When Tl2MnSiTe4 [I-42m, no. 121] is calculated with GGA-PBEsol, the net magnetization is 0.00 Bohr magnetons per atom.
We ran GGA-PBEsol on In4SnC2Se [P-6m2, no. 187] and found that its formation energy is 0.54 eV per atom.
We ran r²SCAN on Ti5Rh3 [P4/mmm, no. 123] and found that its lattice parameter a is 3.073 Å, its c lattice constant is 12.84 Å, its calculated density is 7.503 g/cm^3 and its mean nearest-neighbor separation is 2.678 Å.
We ran PET-OMat-S (machine-learned potential) on NbV4Co5 [P4/mmm, no. 123] and found that its C44 is 97.69 GPa, its ν_VRH is 0.358, its aggregate compressional wave velocity VP is 6.016 km s⁻¹, its aggregate shear-wave velocity VS is 2.829 km s⁻¹ and its θD from the mean sound velocity is 411.5 K.
When UCoGa5 [P4/mmm, no. 123] (+2% uniaxial strain parallel to [001]) is calculated with GGA-PBEsol (remark: without LO-TO splitting), the ω_max(Γ) is 262 cm-1.
When C9H9NO2 [P-1] (-2.4% biaxial strain in the (001) plane) is calculated with r2SCAN+D3(BJ)-ATM (remark: doubtful), the effective mass of electrons is 1.46 m₀.
When CdSr2O3 [C2/m, no. 12] is calculated with MACE-MPA-0 (machine-learned potential), the bulk elastic modulus is 93 GPa.
When full-Heusler FeCo2Ge (+2% biaxial strain in (001), no Poisson relaxation) is calculated with GGA-PBEsol (remark: doubtful: the average over energy may be far from the value at the Fermi level itself, and can even change the other way), the DOS near EF (about ±0.2 eV) is 1.150 states/eV per atom.